Q: What does PET-OMAD-S (machine-learned potential) give for RbLi2YCl6 (R-3) (+3.6% shear strain between [0001] and [1-100])?
A: The lowest optical phonon at the zone centre (negative if imaginary) is 40.51 cm⁻¹.

Q: What does rVV10 give for ScBi₃Se₄Te₂ (Cm)?
A: The hole mass (harmonic mean over directions) is 0.437 m_e.

Q: What does optPBE-vdW give for Ni₂AuCu₃ (P4/mmm)?
A: The volume is 12.8 Å³ per atom.

Task: estimate the r2SCAN+D4 result for Ag2AlGaS3Te (P1).
Answer: mean electron effective mass 0.19 electron masses

Task: estimate the SOGGA result for Y₃Rh₂Ag (P4/mmm) ((001)-plane biaxial strain: +1.5%) (remark: without LO-TO splitting).
Answer: highest zone-center phonon frequency 199 cm⁻¹

Q: What does r2SCAN give for MnPt₅Fe₂ (I4/mmm) (remark: not the ground state; without LO-TO splitting)?
A: The highest zone-center phonon frequency is 234 cm⁻¹.

Task: estimate the r2SCAN result for Ta₂WNb (F4̄3m).
Answer: density 15.23 g/cm³, mean distance to the nearest neighbour 2.828 Å, lattice constant a 6.531 Å and mean distance from the Nb site to its 8 nearest neighbours 2.828 Å

Task: estimate the PET-OMat-S (machine-learned potential) result for CdZnSn₂Bi₄ (I4̄) (external pressure of 4.5 GPa).
Answer: volume 34.2 Å³ per atom